Computed values

Within r2SCAN meta-GGA, SrAgZnF6 (space group C2/c) is found to have an electrons per atom (filled shells, Ag 4d) of 9.3, a band centre from the valence band top (filled shells, Ag 4d) of -2.32 eV, an electrons per atom (filled shells, Zn 3d) of 10, a band centre from the valence band top (filled shells, Zn 3d) of -3.30 eV, an electrons per atom (filled shells, F 2p) of 5.7 and a band centre from the valence band top (filled shells, F 2p) of -2.93 eV.
Within r2SCAN+rVV10, monoclinic ClI5Na6 (space group C2/m) is found to have an electrons per atom (filled shells, I 5p) of 5.7, a band centre from the valence band top (filled shells, I 5p) of -1.04 eV, an electrons per atom (filled shells, Cl 3p) of 5.8 and a band centre from the valence band top (filled shells, Cl 3p) of -2.22 eV.
tetragonal GeSn4Te5 (space group I4) was studied in r2SCAN+rVV10, where its electrons per atom (filled shells, Te 5s) equals 1.8, its band centre from the valence band top (filled shells, Te 5s) equals -11.63 eV, its electrons per atom (filled shells, Te 5p) equals 4.3 and its band centre from the valence band top (filled shells, Te 5p) equals -3.17 eV.
monoclinic AsSeSn4Te2 (space group P2/m) was studied in r2SCAN+rVV10, where its electrons per atom (filled shells, Sn 5s) equals 1.8, its band centre from the Fermi level (filled shells, Sn 5s) equals -6.27 eV, its electrons per atom (filled shells, Sn 5p) equals 2.0, its electrons per atom (filled shells, As 4s) equals 1.7, its band centre from the Fermi level (filled shells, As 4s) equals -10.65 eV and its electrons per atom (filled shells, As 4p) equals 3.6.